DFT results

According to RPBE ΔSCF on r²SCAN+rVV10 geometries, a surface Mo atom (bonded to 10 Mo, and to O and Ru of the adsorbate; level with the adsorbate-free surface's top heavy atom; one of 3 alike) beside reacted RuO4 (split into ORu (on Mo) and 3 × O (on Mo)) on clean (110) surface of molybdenum (coverage 0.89 × 10¹⁴ cm⁻²) (remark: its lab check passed, but had no case like this; other products may be lower) has a core-level Mo 3d5/2 binding energy (from the Fermi level, calibrated to one measured line) of 227.89 eV and a core-level Mo 3d5/2 binding-energy shift (relative to the substrate's own line) of -0.01 eV.